r2SCAN meta-GGA run on cubic Y2O3 [Ia-3], interstitial O, charge 0, C1 symmetry, local vibrational mode: the only one, mainly a stretch of O-O (remark: its lab check passed, but had no case like this) finished: ν_harm(¹⁸O) − ν_harm(¹⁶O) for isotopic substitution of the defect O = -20.7 cm^-1, harmonic ¹⁶O → ¹⁸O isotope shift for an O atom 1.48 Å from the defect O atom = -30.6 cm^-1
r2SCAN meta-GGA run on wurtzite GaN [P63mc], B on Ga's site next to In on Ga's site, charge +1, C1 symmetry, local vibrational mode: the 7th highest of 9, in a phonon gap (remark: its lab check passed, but had no case like this) finished: Δω_harm (¹¹B→¹⁰B at defect B) = 5.8 cm^-1
r2SCAN meta-GGA run on wurtzite zinc(II) oxide [P63mc, hexagonal], vacancy–nitrogen complex (v(O)–N(O)), charge +1, Cs symmetry, local vibrational mode: the 2nd highest of 3 found about its light atoms (remark: its lab check passed, but had no case like this; may lie within the host's longitudinal optical band) finished: Δω_harm (¹⁴N → ¹⁵N at the defect N) = -15.2 cm^-1
r2SCAN meta-GGA run on o-hafnium dioxide [Pca21, orthorhombic], hydrogen–carbon complex (H(i)–C(O)), charge +3, at a 3-fold site of O, C1 symmetry, local vibrational mode: the 5th highest of 5, mainly a stretch of O-C (remark: its lab check passed, but had no case like this) finished: H→D isotope shift of the defect's harmonic vibrational frequency = -16.6 cm^-1, harmonic H/D frequency ratio with the defect's H replaced by D = 1.019, harmonic vibrational frequency shift on substituting ¹³C for the defect's ¹²C = -20.9 cm^-1, harmonic wavenumber shift Δν for ¹⁸O-for-¹⁶O substitution at one oxygen atom 1.46 Å from the defect's carbon = -13.1 cm^-1
r2SCAN meta-GGA run on bixbyite In2O3 [Ia-3], interstitial O next to interstitial O, charge -2, C1 symmetry, local vibrational mode: the highest of 5, mainly a stretch of O-O (remark: its lab check passed, but had no case like this) finished: Δω_harm (¹⁶O → ¹⁸O at both defect O atoms) = -24.9 cm^-1, harmonic ¹⁶O → ¹⁸O isotope shift for an O atom 1.50 Å from the defect O atom = -24.8 cm^-1
r2SCAN meta-GGA run on 2H-WS2 [P63/mmc], vacancy of W next to interstitial H, 2H polytype, at the measured lattice, charge -2, Cs symmetry, local vibrational mode: the highest of 3, mainly a stretch of S-H finished: H→D isotope shift of the defect's harmonic vibrational frequency = -724.2 cm^-1, harmonic H/D frequency ratio with the defect's H replaced by D = 1.394, vibrational isotope shift Δν in the harmonic approximation with one S lying 1.35 Å from the defect's H changed from ³²S to ³⁴S = -2.2 cm^-1
r2SCAN meta-GGA run on 4H-SiC [P63mc], S on Si's site, 4H polytype, charge 0, Cs symmetry, local vibrational mode: the 2nd highest of 4 found about its light atoms, mostly of atoms other than the defect's S, in a phonon gap (remark: its lab check passed, but had no case like this) finished: harmonic isotope shift for ³²S → ³⁴S at the S atom of the defect = -1.9 cm^-1
r2SCAN meta-GGA run on rhombohedral lanthanum aluminum oxide [R-3c, rhombohedral], hydrogen–magnesium complex (H(i)–Mg(Al)), charge -2, C1 symmetry, local vibrational mode: the highest of 3 (remark: may depend on the cell's size and k-points) finished: H→D isotope shift of the defect's harmonic vibrational frequency = -534.6 cm^-1, harmonic H/D frequency ratio with the defect's H replaced by D = 1.407
r2SCAN meta-GGA run on diamond-cubic Ge [Fd-3m], Bi on Ge's site next to Si on Ge's site, at the measured lattice, charge +1, C3v symmetry, local vibrational mode: the highest of 2, 2-fold degenerate finished: ²⁸Si→³⁰Si isotope shift of the harmonic frequency for the defect's Si atom = -10.5 cm^-1
r2SCAN meta-GGA run on zinc-blende indium(III) phosphide, phosphorus–magnesium complex (P(In)–Mg(In)), charge 0, C1 symmetry, local vibrational mode: the 6th highest of 12 found about its light atoms, mostly of atoms other than the defect's P and Mg, in a phonon gap (remark: its lab check passed, but had no case like this; further local modes may be missing) finished: harmonic isotopic frequency shift on replacing ²⁴Mg with ²⁶Mg at the defect's Mg site = -0.4 cm^-1
r2SCAN meta-GGA run on zinc-blende ZnSe, nitrogen–indium complex (N(Se)–In(Zn)), charge 0, C3v symmetry, local vibrational mode: the 2nd highest of 2, 2-fold degenerate finished: Δω_harm (¹⁴N → ¹⁵N at the defect N) = -16.0 cm^-1
r2SCAN meta-GGA run on alpha-quartz germanium oxide [P3121, trigonal], yttrium–phosphorus complex (Y(Ge)–P(Ge)), charge 0, C1 symmetry, local vibrational mode: the 2nd highest of 9, mainly a stretch of O-P (remark: its lab check passed, but had no case like this) finished: harmonic wavenumber shift Δν for ¹⁸O-for-¹⁶O substitution at one oxygen atom 1.54 Å from the defect's phosphorus = -36.3 cm^-1
r2SCAN meta-GGA run on monoclinic zirconium oxide, nitrogen–calcium complex (N(O)–Ca(Zr)), charge +3, at a 3-fold site of O, C1 symmetry, local vibrational mode: the 2nd highest of 3, mainly a stretch of O-N (remark: its lab check passed, but had no case like this; the structure may be metastable in r2SCAN) finished: Δω_harm (¹⁴N → ¹⁵N at the defect N) = -24.8 cm^-1, harmonic wavenumber shift Δν for ¹⁸O-for-¹⁶O substitution at one oxygen atom 1.28 Å from the defect's nitrogen = -22.5 cm^-1
r2SCAN meta-GGA run on cubic BAs [F-43m], interstitial H, charge -1, C3v symmetry, local vibrational mode: the 2nd highest of 4, a bend or wag of H across its bond to B, 2-fold degenerate finished: H→D isotope shift of the defect's harmonic vibrational frequency = -335.0 cm^-1, harmonic H/D frequency ratio with the defect's H replaced by D = 1.390
r2SCAN meta-GGA run on zinc-blende CdTe [F-43m], vacancy of Te next to interstitial H, charge -1, C2v symmetry, local vibrational mode: the highest of 3, an asymmetric Cd-H-Cd stretch (remark: the cell may be too small; rough, as the stretch pulls hard on its neighbours) finished: H→D isotope shift of the defect's harmonic vibrational frequency = -354.8 cm^-1, harmonic H/D frequency ratio with the defect's H replaced by D = 1.411
r2SCAN meta-GGA run on theta-aluminium oxide [C2/m, monoclinic], hydrogen–magnesium complex (H(i)–Mg(Al)), charge 0, C1 symmetry, local vibrational mode: the highest of 2, mainly a stretch of O-H (remark: rough, as the stretch pulls hard on its neighbours) finished: H→D isotope shift of the defect's harmonic vibrational frequency = -896.7 cm^-1, harmonic H/D frequency ratio with the defect's H replaced by D = 1.374, harmonic wavenumber shift Δν for ¹⁸O-for-¹⁶O substitution at one oxygen atom 0.99 Å from the defect's hydrogen = -10.6 cm^-1
r2SCAN meta-GGA run on hexagonal La2O3 [P-3m1], Si on La's site next to a vacancy of O, charge +1, at a 4-fold site of O, C1 but nearly Cs symmetry, local vibrational mode: the 3rd highest of 3, mainly a stretch of O-Si (remark: its lab check passed, but had no case like this) finished: ²⁸Si→³⁰Si isotope shift of the harmonic frequency for the defect's Si atom = -7.4 cm^-1, harmonic wavenumber shift Δν for ¹⁸O-for-¹⁶O substitution at one oxygen atom 1.73 Å from the defect's silicon = -16.4 cm^-1
r2SCAN meta-GGA run on ZnTe [F-43m], interstitial H next to interstitial H, charge 0, nearly D2d symmetry, local vibrational mode: the highest of 4, mainly a stretch of H-H finished: change in harmonic vibrational wavenumber upon substituting deuterium for both hydrogen atoms in the defect = -1237.6 cm^-1, harmonic H/D frequency ratio with both H atoms of the defect replaced by D = 1.414
r2SCAN meta-GGA run on rutile TiO2 [P42/mnm], vacancy of Ti next to interstitial H, charge -3, Cs symmetry, local vibrational mode: the highest of 2, mainly a stretch of O-H (remark: the perfect host has unstable modes in r2SCAN) finished: H→D isotope shift of the defect's harmonic vibrational frequency = -981.9 cm^-1, harmonic H/D frequency ratio with the defect's H replaced by D = 1.374, harmonic wavenumber shift Δν for ¹⁸O-for-¹⁶O substitution at one oxygen atom 0.97 Å from the defect's hydrogen = -11.6 cm^-1
r2SCAN meta-GGA run on 3C-gallium(III) phosphide, tellurium–silicon complex (Te(P)–Si(Ga)), charge 0, C3v symmetry, local vibrational mode: the 3rd highest of 3, mostly of atoms other than the defect's Si, in a phonon gap (remark: its lab check passed, but had no case like this) finished: ²⁸Si→³⁰Si isotope shift of the harmonic frequency for the defect's Si atom = -0.5 cm^-1
r2SCAN meta-GGA run on zinc-blende gallium(III) arsenide, carbon–arsenic complex (C(As)–As(Ga)), charge +1, C3v symmetry, local vibrational mode: the highest of 2, 2-fold degenerate finished: harmonic vibrational frequency shift on substituting ¹³C for the defect's ¹²C = -19.2 cm^-1
r2SCAN meta-GGA run on 2H-tungsten(IV) selenide [P63/mmc, hexagonal], chlorine–chlorine complex (Cl(Se)–Cl(Se)), 2H polytype, at the measured lattice, charge -1, C2v but nearly D3h symmetry, local vibrational mode: the only one, in a phonon gap (remark: its lab check passed, but had no case like this) finished: isotope shift of the harmonic wavenumber (³⁷Cl in place of ³⁵Cl at both of the defect's Cl) = -2.2 cm-1